Computed values

vdW-DF2 predicts that MoNbSe₃Te in P3m1, #156 has a cell volume per atom of 25.7 Å^3/atom. LDA predicts that AsBrMgSr in P4/nmm, #129 has a mean electronic dielectric constant ε∞ of 7.598, a direction-averaged n(0) of 2.756 and a birefringence Δn (ne − no) of -0.412. vdW-DF-cx gives PdPt₂S₅Te in Cm, #8 a cell volume per atom of 19.3 Å^3/atom. HSE06+D3(BJ) predicts that ordered Zr₀.₅Ti₀.₅S₃ in Pm, #6 has a cell volume per atom of 18.6 Å^3/atom. r2SCAN predicts that ordered InP₀.₇₅Sb₀.₂₅ in Amm2, #38 (+0.75% biaxial strain in the (100) plane) has a cell volume per atom of 28.3 Å^3/atom. PBEsol predicts that AgHfMgZn in F-43m, #216 has a θD^el of 284.9 K. HSE06 predicts that PtSSe in C2/m has a theoretical Eg of 1.21 eV. SG4 gives cubic BaZrO3 in Pm-3m (+4.5% shear strain between [110] and [001]) an energy difference ΔE with respect to the unstrained lattice of 7.863 meV/atom and a stress in shear of 3.830 GPa. HSE06 predicts that zinc blende gallium nitride (+3% uniaxial strain along [111]) has a theoretical Eg of 2.75 eV. Measurements on unstrained GaN (zincblende, F-43m) find a band gap of 3.28 eV (0 K). r²SCAN+rVV10 predicts that SrLaAg2Sb2 in P-3m1 has a cell volume per atom of 27.4 Å^3/atom. evGW0@r²SCAN predicts that CaCl₃PZn₂ in Pm, #6 has a theoretical minimum direct band gap of 3.742 eV. LAK gives L12 Ag₃In (-1% uniaxial strain along [111]) an electronic DOS in a window of about ±0.2 eV centered on the Fermi energy of 0.315 states/eV per atom and a mean Fermi speed of 12.24 10⁵ m/s.